crystal & symmetry & case & functional & remark & result \\
\hline
AlInP₂ & P4̄m2, No. 115 & substitutional Nb impurity at the In site & r²SCAN & the spin is unsure & m_loc(Nb), q = -1, PAW-sphere projection 1.53 Bohr magnetons \\
orthorhombic Ta₃N₅ & - & substitutional Pd impurity at the Ta site, 4c site, 6-fold coordinated by nitrogen, average site–N distance 2.08 Å & HSE & - & closest palladium–nitrogen distance, charge state +3 2.02 Å; Δr(Pd) from the lattice site, q = +3 0.96 Å; closest palladium–nitrogen distance, charge state +2 2.02 Å; Δr(Pd) from the lattice site, q = +2 0.92 Å; closest palladium–nitrogen distance, charge state -2 1.98 Å; Δr(Pd) from the lattice site, q = -2 0.15 Å \\
ScAl₃ & Pm3̄m, No. 221 & randomly placed Mg atoms on Al sites, 8% of Al sites, equivalent to 5.8 per 100 total lattice sites & GGA-PBEsol & - & DOS at EF 0.33 states/(eV atom) \\
gaseous SnEt3Cl & - & name: chlorotriethyltin & binary-encounter-Bethe (BEB) theory on Hartree-Fock orbitals with an ωB97M-V threshold & this method missed its lab check & peak value of the total electron ionisation cross-section Q_ion 23.7 Å² \\